Calculated properties

IrSb7Te16F48 (#1) by r2SCAN+rVV10 => E_f -1.94 eV/atom